Simulation summary

Mg3Au4Ga4 in Immm by r2SCAN → Au 5d orbital occupancy per atom 9.6, band center ε_5d − EF of occupied Au states -5.46 eV, Ga 4s orbital occupancy per atom 1.4, band center ε_4s − EF of occupied Ga states -6.44 eV, Ga 4p orbital occupancy per atom 2.5, band center ε_4p − EF of occupied Ga states -3.80 eV
Pd4Ag3Sn in No. 139 by r2SCAN → 450 nm reflectance 53 %, 550 nm reflectance 57 %, 633 nm reflectance 60 %, 650 nm reflectance 61 %
MgNiIn4 in No. 63 by r2SCAN → theoretical band gap 0.00 eV
Na2ZnS2 in No. 72 by r²SCAN shifted to the HSE06 gap → energy at which direct absorption first reaches 1 per micrometre 3.62 eV, theoretical absorption onset relative to the band gap 0.05 eV, energy at which direct absorption first reaches 10 per micrometre 4.52 eV, direct absorption coefficient at 589 nm 0.00 per μm, theoretical maximum power conversion efficiency of a 0.5 μm thick solar cell from direct absorption 0.8 %